DFT results

| compound | case | functional | result |
|---|---|---|---|
| oxygen interstitial impurity at the Σ3 (111)[1-10] symmetric tilt grain boundary of CsCl-type IrAl | most stable site, solute coverage of 1 atom per 0.62 nm² | r2SCAN | shortest O-Al distance from the solute 1.85 Å; shortest O-Ir distance from the solute 2.08 Å; Bader charge of the O solute -1.41 e; Voronoi volume of the O solute 11.3 Å³ |
| interstitial O at the Σ5 (310)[001] symmetric tilt grain boundary in θ-CuAl2 | most stable site, solute coverage of 1 atom per 0.91 nm² | r2SCAN | shortest O-Al distance from the solute 1.91 Å; Bader charge of the O solute -1.89 e; Voronoi volume of the O solute 10.6 Å³ |